First-principles data

When monoclinic (P21/c) ZrO2 with Ho on 12.5% of the cation sites and compensating vacancies on 3.12% of the O sites (stress-free, one quasi-random Zr28Ho4O62 cell) is calculated with r2SCAN+rVV10, the effective CN of Ho is 6.6, the d_mean(Ho), bond length is 2.280 Å, the effective CN of Zr is 6.5, the d_mean(Zr), bond length is 2.136 Å, the effective CN of O is 3.4 and the d_mean(O), bond length is 2.148 Å.